First-principles data

SrSnTe2 in C2/m, (101) surface by r2SCAN → surface energy 0.25 J m⁻²